Computed values

* Al2C3N6 (space group R-3c, no. 167): r²SCAN G 58 GPa, Young's modulus E 149 GPa
* TlBa2SmO5 (space group Pnma): HSE06 (remark: 4f levels left out) calculated direct band gap 2.13 eV, calculated SOC-corrected band gap 2.05 eV
* In10MgSe6SnTe12 (space group P1, no. 1): r2SCAN+rVV10 ΔHf -0.49 eV atom⁻¹
* zinc monouranate (space group P21/c, no. 14): r²SCAN calculated direct band gap 2.01 eV
* Ba4PtCu3 (space group Amm2): r²SCAN volume per atom 31.8 Å3/atom
* B25C6N25 (space group Cm, no. 8): HSE06 ΔHf -1.15 eV atom⁻¹
* Ge5P6TeZn4 (space group F-43m, no. 216): r²SCAN volumetric mass density 4.59 g/cm³, E_compound − E_competing phases 58 meV atom⁻¹, cohesive energy of the solid 3.22 eV atom⁻¹
* FeO24Sr7Ta4V4 (space group P1, no. 1): r2SCAN+U calculated band gap 1.20 eV
* Ca3CdO8 (space group P2, no. 3): HSE06 calculated band gap 4.38 eV
* La3NSn (space group Pm-3m, no. 221): GGA-PBEsol volume per atom 25.6 Å3/atom
* AsLiSeSr4Te2 (space group P63/mmc, no. 194): r2SCAN+rVV10 magnetization M 0.00 μB/atom
* Ir4NaO24Sr7Ta4 (space group P1, no. 1), V_{O}^0 defect, O-rich: r²SCAN energy of formation 4.40 eV